Calculated properties

Calculations on an Agᵢ center in 4H-carborundum (4H polytype, charge 0, spin 1/2, about Cs symmetry, nucleus: Ag with 5 C at 2.00 to 2.44 Å and 5 Si at 2.15 to 2.46 Å, part of the defect, 2.15 Å from the atom with the most spin) with hybrid DFT (HSE06) (remark: transition-metal guests' couplings missed their lab check; this charge is never the stable one) yield an isotropic component of the silver-107 hyperfine tensor of 9.22 MHz and a ¹⁰⁷Ag dipolar hyperfine coupling T (A_∥ = a_iso + 2T) of -3.61 MHz.
With DFT (r2SCAN), we obtain for mode I cleavage on (110) in cubic VC (vanadium(IV) carbide) [Fm3̄m] (both surfaces V–C terminated, initial interplanar distance 1.47 Å at the cleavage plane) (remark: r2SCAN probably overstates the clean faces' magnetism) a normal traction T_n at rigid opening δ = 1.05 Å of 37.6 GPa, a normal traction T_n at rigid opening δ = 1.4 Å of 24.2 GPa, a normal traction T_n at rigid opening δ = 1.9 Å of 13.1 GPa, a normal traction T_n at rigid opening δ = 2.6 Å of 5.55 GPa and a normal traction T_n at rigid opening δ = 3.6 Å of 1.53 GPa.